Calculated properties

La2SbSe in C2/m by r²SCAN -> electronic DOS in a window of about ±0.4 eV centered on the Fermi energy 0.455 states/eV per atom
rock-salt vanadium monocarbide in Fm3̄m, No. 225 by r²SCAN -> electronic DOS in a window of about ±0.4 eV centered on the Fermi energy 0.543 states/eV per atom, Voigt–Reuss–Hill shear modulus 232.3 GPa, polycrystalline Young's modulus (Hill) 561.7 GPa, elastic constant C11 671.2 GPa, elastic constant C12 146.8 GPa, elastic constant C44 214.3 GPa [experimental value: shear modulus = 157 GPa (298 K), Young's modulus = 430 GPa (cubic)]
SnMo4S3Se7 in P3m1 by r²SCAN -> electronic DOS in a window of about ±0.4 eV centered on the Fermi energy 0.505 states/eV per atom
paramontroseite vanadium dioxide in Pnma, No. 62, +2% biaxial (001) strain at constant perpendicular cell length by PBEsol -> electronic DOS in a window of about ±0.4 eV centered on the Fermi energy 0.559 states/eV per atom, spin polarization near the Fermi level 90.70 %, maximum spin magnetic moment on a single atom 0.861 μB, strain energy 7.249 meV/atom, direction-averaged in-plane stress σip (positive for tension) 5.285 GPa
orthorhombic TiIrAl₂ in Cmmm, No. 65 by r²SCAN -> electronic DOS in a window of about ±0.4 eV centered on the Fermi energy 0.591 states/eV per atom, highest Γ-point phonon frequency of the simulation cell 389.6 cm^-1
tetragonal Hf₃Ru₂Ga in P4/mmm, No. 123 by r²SCAN -> electronic DOS in a window of about ±0.4 eV centered on the Fermi energy 0.591 states/eV per atom, highest Γ-point phonon frequency of the simulation cell 213.6 cm^-1
orthorhombic RhCdIn in Imma, No. 74 by r²SCAN -> electronic DOS in a window of about ±0.4 eV centered on the Fermi energy 0.334 states/eV per atom, highest Γ-point phonon frequency of the simulation cell 232.8 cm^-1
In2SnGeBi2 in Pm by SOGGA11 -> electronic DOS in a window of about ±0.4 eV centered on the Fermi energy 0.552 states/eV per atom, mixing enthalpy with respect to I4mm InSnBi and I4mm InGeBi 16.69 meV/atom
tetragonal Ca₈Pd₃Au in P422, No. 89 by r²SCAN -> electronic DOS in a window of about ±0.4 eV centered on the Fermi energy 0.576 states/eV per atom
tetragonal Mo₂RuIr₅Al₄ in I4/mmm, No. 139, uniaxially strained by +1.6% along [100] by r2SCAN+SOC -> electronic DOS in a window of about ±0.4 eV centered on the Fermi energy 0.290 states/eV per atom
CsBiN in C2/m by HSE06 (remark: doubtful: it relaxed to a cell whose proportions differ from the given one's by over 8%) -> electronic DOS in a window of about ±0.4 eV centered on the Fermi energy 0.566 states/eV per atom
tetragonal TaTiNb₄Si₄ in P4/m, No. 83 by r2SCAN+D3(BJ) -> electronic DOS in a window of about ±0.4 eV centered on the Fermi energy 0.465 states/eV per atom